DFT results

According to r²SCAN, ThIr2 (Fd-3m) has a density ρ of 18.11 g/cm^3, a ΔE vs. competing phases of 7 meV/atom, a cohesive energy (E_coh) of 7.59 eV atom⁻¹ and a DOS(E_F) of 1.04 per eV per atom.
At the r²SCAN level, NiAl6TiO12 (P-1) shows a K_0 of 243 GPa.